DFT results

Calculations on a substitutional N impurity at the O site neighboring a substitutional As impurity at the Si site in alpha-quartz silica (charge +1, C1 symmetry, atom: the defect's N, with 1 Si and 1 As as neighbours) with r²SCAN yield a single-atom (Einstein) wavenumber (stiffest axis, with all other atoms held) of 889 cm-1, a single-atom (Einstein) wavenumber (middle axis, with all other atoms held) of 444 cm-1 and a single-atom (Einstein) wavenumber (softest axis, with all other atoms held) of 273 cm-1.

Calculations on an Al atom (bonded to 2 C, and to 3 Ru of the surface) of intact adsorbed AlHMe2 on bare Ru(0001) (coverage 0.99 per nm²) with RPBE ΔSCF on r2SCAN+rVV10 geometries (remark: its lab check passed, but had no case like this; its calibration, in a metal, may not carry over; at best metastable, as a reacted form is lower) yield a core-level Al 2p3/2 binding energy (from the Fermi level, calibrated to one measured line) of 72.42 eV.

Calculations on the Cu interstitial in monoclinic hafnium oxide (No. 14) (charge 0, spin 1/2, about C1 symmetry, nucleus: Hf with 7 O at 2.05 to 2.24 Å, 4.83 Å from the atom with the most spin) with r2SCAN on HSE06 geometries (remark: hardly checked against measurements for such a metal; this charge is never the stable one; the orbital term is left out, and may be large; the isotropic part lacks core polarization) yield an isotropic ¹⁷⁷Hf hyperfine coupling a of 21.0 MHz and an axial ¹⁷⁷Hf hyperfine coupling b (A∥ = a + 2b) of -0.65 MHz.

Calculations on an O atom (bonded to 2 In and 2 Zn; 3.84 Å from the defect) at an O vacancy (charge +2; the missing O was bonded to 1 In, 1 Ga and 2 Zn; nearest metals Zn at 2.2 Å, Zn at 2.4 Å, In at 2.4 Å, Ga at 3.0 Å and In at 3.6 Å) in non-crystalline InGaZnO$_{4}$ with HSE06 on r2SCAN geometries (remark: such values missed their lab check; a learned potential made the glass; includes a lasting rearrangement of the glass) yield a quadrupole coupling C_Q of ¹⁷O of 2.24 MHz.

Calculations on the reaction Cl* + H* → HCl(g) (recombinative desorption) at neighbouring atoms of two dimers in one row (Si-Cl and Si-H) on H-terminated Si(001)-(2×1) apart from the reaction site, with one subsurface Ge atom directly below the reaction site (surface cell area 2.36 nm²) with transition-state theory on RPBE//r2SCAN+rVV10 (remark: r2SCAN+rVV10 missed its lab check on barriers; the products lie above the transition state) yield a log10 of the rate constant of crossing the barrier in s⁻¹ (400 °C) of -6.1, a log10 of the rate constant of crossing the barrier in s⁻¹ (600 °C) of -1.5, a log10 of the rate constant of crossing the barrier in s⁻¹ (800 °C) of 1.4 and a log10 of the rate constant of crossing the barrier in s⁻¹ (1000 °C) of 3.4.

Calculations on subsurface C interstitial in Rh(111) (C areal density 1.8 nm⁻², energetically preferred site in the top 2.15 Å of the solid) with BEEF-vdW on rescaled rev-vdW-DF2 geometries (remark: the same calculation in rev-vdW-DF2 missed its lab check on pure metals) yield an absorption energy (C taken from gaseous CH4 minus 2 H2, negative if exothermic) of 1.75 eV and an energy relative to C on the surface of 0.22 eV.

With RPBE//rev-vdW-DF2, we obtain for V$_{4}$Al$_{23}$ (No. 194) a harmonic enthalpy of formation at 298 K of -0.164 eV/atom.

With transition-state theory on r2SCAN+rVV10, we obtain for a single Ru adatom on one layer of pseudomorphic Pd on Mo(110) (remark: not checked against measurements; the added element's arrangement is assumed; the prefactor is assumed, and may be tenfold off) a rate per path of exchange with a surface atom (25 °C) of 0.00016 s⁻¹, a rate per path of exchange with a surface atom (100 °C) of 0.30 s⁻¹, a rate per path of exchange with a surface atom (250 °C) of 1600 s⁻¹ and a rate per path of exchange with a surface atom (400 °C) of 180000 s⁻¹.

With r2SCAN+rVV10, we obtain for polar o-Hf$_{0.25}$Zr$_{0.75}$O$_{2}$ with 12.5% of the cations replaced by Y and 3.12% of the O sites left vacant as compensation (relaxed lattice parameters and positions (zero stress), one Zr$_{21}$Hf$_{7}$Y$_{4}$O$_{62}$ SQS, no configurational averaging) (remark: a more distorted form of the stress-free polar phase is lower) an effective coordination number of Y of 6.6, a mean bond length of Y of 2.266 Å, an effective coordination number of Zr of 6.5, a mean bond length of Zr of 2.141 Å, an effective coordination number of Hf of 6.6 and a mean bond length of Hf of 2.128 Å.

With LAK + defect scattering theory, we obtain for Nb on Si's site in NiSi (Pnma) (remark: not checked against measurements) a residual resistivity in the dilute limit (averaged over directions) of 34.4 μΩ cm per at.%.

With HSE06-D3(BJ)//r2SCAN+rVV10, we obtain for the reaction [C4H12NSi]* + Ru(tmm)(CO)3 → [C4H12NSi]Ru(tmm)(CO)2* + CO (Ru(tmm)(CO)3 = tricarbonyl(trimethylenemethane)ruthenium) at a full inhibitor layer of bis(dimethylamino)dimethylsilane (bound by SiMe2(NMe2)2 + H* → SiC4H12N* + C2H7N; 2.0 per nm²) on β-Si$_{3}$N$_{4}$(0001) surface terminated with 6.0 OH nm⁻² and 6.0 NH nm⁻² (1.50 nm² surface unit cell) (remark: not checked against measurements; an unconfirmed saddle; the slab has a lower form) a transition-state energy (relative to the separated reactants) of 1.54 eV and an activation barrier (from the adsorbed state) of 2.00 eV.

Calculations on the gas-phase ion-pair formation e⁻ + Cp → C5H4⁺ (SMILES [C]1C=CC=C1) + H⁻ + e⁻ (parent molecule: cyclopentadienyl radical) with CCSD(T)//ωB97X-D3(BJ) (remark: not checked against measurements) yield a thermochemical threshold energy at 0 K of 12.73 eV.

With HSE06 ΔSCF on r2SCAN+rVV10 geometries, we obtain for a C atom (in C7H6O; bonded to H and 2 C; one of 5 alike) of reacted benzaldehyde (inserted into a surface Si-Si bond) on Si(100)-(2×1) with one OH and one H coadsorbed on each dimer in a non-alternating arrangement along the row (areal coverage of 0.85 per square nanometer) (remark: not checked against measurements; other products may be lower) a core-level C 1s binding-energy shift (relative to C bonded to H and 2 C in gaseous benzaldehyde, 1.38 and 1.39 Å from its heavy neighbours) of -1.71 eV.

With PBE0-D3(BJ), we obtain for the gas-phase reaction cyclo[CH(CH3)CH2CH2CH2CH2] → cyclo[C(CH3)CH2CH2CH2CH2] + H (remark: not checked against measurements) a reaction enthalpy at 298 K of 372.6 kJ/mol and a reaction entropy at 298 K and 1 bar of 131 J/(mol K).

Calculations on a self-supporting film (orientation (100), thickness 0.68 nm) of Mo$_{3}$Al (No. 223) (slab of 5 atomic layers with two Al/Mo-terminated surfaces, conduction at 300 K along the in-plane <100> axis of higher conductivity) with RPBE on rescaled r2SCAN geometries (remark: not checked against measurements; functionals differ widely on its moments) yield a ballistic conductance per width of 7.44 G₀/nm, a ballistic conductance per cross-sectional area of 0.840 ×10¹⁵ S/m², a ratio to the bulk's ballistic conductance per area of 1.49 and a ratio to the bulk's conductivity (at the same constant relaxation time) of 1.62.

Calculations on an In atom (bonded to 5 O; 2.92 Å from the defect) at interstitial H (charge -1; as H on metal; nearest metals In at 1.9 Å, In at 2.0 Å, Ga at 2.6 Å, In at 2.9 Å and Ga at 3.4 Å) in In-Ga-O in the amorphous phase (In:Ga at. ratio 1:1) with HSE06 on r2SCAN geometries (remark: such values missed their lab check, which had only other elements; a learned potential made the glass; usually not the lowest form at this charge; includes a lasting rearrangement of the glass) yield a quadrupole coupling C_Q of ¹¹⁵In of 357 MHz.